Computed values

Q: What does PET-MAD, on structures that it relaxed and DFT didn't give for Mn3P4V(101) (space group Pm, monoclinic) (remark: on the second side of (101), next to Mn)?
A: The energy barrier for H2(ads) dissociation from a machine learning force field (MLFF), with structures optimised by the same model is 0.01 eV and the H2 dissociation TS energy from a machine-learning potential on structures it optimized is -0.52 eV.

Task: estimate the PET-MAD, on structures that it relaxed and DFT didn't result for the (111) surface of ScNi4Zn (space group F-43m) (remark: on the Zn side of (111), next to Ni).
Answer: energy barrier for H2(ads) dissociation from a machine learning force field (MLFF), with structures optimised by the same model 0.08 eV and H2 dissociation TS energy from a machine-learning potential on structures it optimized -0.71 eV